Computed values

SiO₂ on (110) silicon, Si atom (bonded to 4 Si at 2.34 to 2.36 Å; 3.8 Å from the defect's centre; 6.5 Å into the Si from the other interface) at a Si vacancy (charge -1; spin moment 1 μB; 8.6 Å into the Si from the interface) in a stack
functional: PBEsol ΔSCF on HSE06 geometries
remark: atoms' shifts narrowly missed their lab check; one small model of the interface; the frozen core made Si's shifts 12% too large in test molecules
Si 2p chemical shift due to initial-state effects, relative to the same atom in the defect-free system: -0.35 eV
ΔEB^final(Si 2p), screening term only, vs. the same atom without the defect: -0.04 eV